First-principles data

N on O's site with added F near the interface of amorphous SiO2 on amorphous InGaZnO4 (model 2), 6.4 Å into the amorphous InGaZnO4 from interface 1 by r²SCAN (remark: one site in one model; the glass itself may hold the carrier; includes a wider rearrangement of the stack; an unsure charge correction; its depth differs with its charge; the same calculation in HSE06 missed its lab check) → +3/-2 CTL referenced to the VBM of amorphous InGaZnO4 0.74 eV